Computed values

Q: What does DFT (r2SCAN) give for AgReO4 (space group I41/a) (+3.6% biaxial strain in the (100) plane)?
A: The mean electron effective mass is 1.16 electron masses.

Q: What does MACE-MPA-0 (machine-learned potential) give for NbVCSi (space group #160)?
A: The elastic constant C44 is 60.34 GPa, the Poisson's ratio (Hill average) is 0.334, the longitudinal speed of sound in a polycrystal is 6.709 km/s, the transverse speed of sound in a polycrystal is 3.352 km/s and the elastic Debye temperature is 475.4 K.

Q: What does DFT-PBEsol give for GeSi2O6 (space group #5) (-1.6% uniaxial strain along [001]) (remark: doubtful)?
A: The hole mass (harmonic mean over directions) is 3.120 m_e.

Task: estimate the hybrid DFT (HSE06) result for AlInO3 (space group P63/mmc).
Answer: calculated smallest direct gap 4.339 eV